First-principles data

Task: estimate the MACE-MPA-0 (machine-learned potential) result for KRu2S6 (Fd-3m, No. 227).
Answer: E_f -0.19 eV atom⁻¹

Q: What does SevenNet-0 (machine-learned potential) give for Sc2O2Se (I4/mmm, No. 139)?
A: The E_f is -2.92 eV atom⁻¹.